First-principles data

| crystal | case | method | remark | harmonic ν(O-H) [cm^-1] | R_O-H [Å] | H Bader charge [e] |
|---|---|---|---|---|---|---|
| H at an interstitial site in amorphous In-Zn oxide (In:Zn = 5:1 at. ratio) | -1 charge, hydroxyl H on an O linked to In at 2.12, 2.37 Å, next O at 2.4 Å from H | DFT-r2SCAN | a learned potential made the glass; this method's wavenumbers just missed their lab check | 3656 | 0.971 | 0.58 |
| H at an interstitial site in amorphous In-Zn oxide (In:Zn = 1:5 at. ratio) | charge -1, H bonded to an O whose neighbours are Zn at 1.97 Å, Zn at 2.13 Å, In at 2.30 Å, next O at 1.64 Å from the H | DFT-r2SCAN | a learned potential made the glass; this method's wavenumbers just missed their lab check | 2886 | 1.006 | 0.60 |
| H interstitial in low-density amorphous InGaZnO4 (4.75 g/cm³) | charge state -1, OH group bound to Zn (1.91 Å) and In (2.26 Å) through O, H···O distance to the next O 1.75 Å | DFT-r2SCAN | a learned potential made the glass; this method's wavenumbers just missed their lab check | 3428 | 0.977 | 0.57 |
| H at an interstitial site in amorphous In-Ga oxide (In:Ga = 2:1 at. ratio) | charge state +1, OH group bound to Ga (1.89 Å) and In (2.21 Å) through O, H···O distance to the next O 1.82 Å | DFT-r2SCAN | a learned potential made the glass; this method's wavenumbers just missed their lab check | 3385 | 0.981 | 0.62 |